DFT results

Calculations on Al3Ga3As4P2 (space group Cm, No. 8) with r2SCAN+D3(BJ) (remark: doubtful: it includes the strain energy of another functional's geometry) yield a ΔH_mix relative to AlGaAs2 (Cm) and AlGaP2 (Cm) of 12.54 meV/atom.